## pristine Cu(110), reaction H2 → H* + H*, slab cell with a surface area of 1.08 nm²
r2SCAN+rVV10 results
Bader charge of the reacting Cu atom at the transition state: 0.12 e

## Cu2O(100) with 5.6 bridging OH per nm² (a model of copper's native oxide), reaction Ru(tmm)(CO)3 → C7H5O3Ru* + H* (by C-H scission; Ru(tmm)(CO)3 = tricarbonyl(trimethylenemethane)ruthenium), 1.43 nm² cell
r2SCAN+rVV10 results
Bader charge of the reacting Cu atom at the transition state: 0.54 e
Bader charge of the reacting O atom at the transition state: -1.19 e
Bader charge of the reacting C atom at the transition state: -0.49 e
Bader charge of the reacting H atom at the transition state: 0.45 e